bixbyite indium sesquioxide in Ia-3, point defect Cl(O), q = +1
functional: HSE06 hybrid DFT
shortest Cl–In interatomic distance: 2.40 Å
k_stretch(Cl–In) for the nearest In: 7.8 eV/Å²
Cl–In distance to the 2nd nearest In atom: 2.48 Å
radial Cl–In force constant kr (2nd closest neighbouring In atom): 5.3 eV/Å²
distance between Cl and its 3rd closest In neighbor: 2.51 Å
Cl–In stretching force constant for the 3rd nearest In atom: 4.6 eV/Å²